Computed values

## Et2Zn on a clean Ir(111) surface, coverage 0.98 per nm², reacted: split into ZnC2H5 (on Ir) and C2H5 (on Ir), 1 Zn-C bond opened
r2SCAN+rVV10 results
remark: this method missed its lab check
reactive adsorption energy relative to the gas-phase molecule (negative = exothermic): -2.87 eV

## Zr(NMe2)4 adsorbed on bare W(110), coverage 0.88 per nm², reacted: split into ZrC8H23N4 (on W) and H (on W), 2 C-H bonds opened and 1 Zr-H bond formed
vdW-DF2 results
remark: the same calculation in r2SCAN+rVV10 missed its lab check; other products may be lower
reactive adsorption energy relative to the gas-phase molecule (negative = exothermic): -2.08 eV

## SiMe3F adsorbed on hydroxylated monoclinic HfO2(-111), with 2.3 terminal OH and 2.3 bridging OH per nm², coverage 0.76 per nm², reacted: split into SiC3H9 (on O) and F (on Hf), 1 Si-F bond opened
ωB97M-V//r2SCAN+rVV10 results
remark: not checked against measurements; other products may be lower
reactive adsorption energy relative to the gas-phase molecule (negative = exothermic): -1.51 eV

## B2H6 adsorbed on hydroxylated monoclinic ZrO2(-111), with 4.5 bridging OH per nm², coverage 0.75 per nm², reacted: 1 of its B on 1 O, 1 of its H on 1 Zr, 1 of its B on 1 Zr, rearranged, and in the adsorbate 1 B-H bond opened, and in the surface 1 Zr-O bond opened and 1 Zr-O bond formed
RPBE-D3//r2SCAN+rVV10 results
remark: not checked against measurements; other products may be lower
reactive adsorption energy relative to the gas-phase molecule (negative = exothermic): -0.88 eV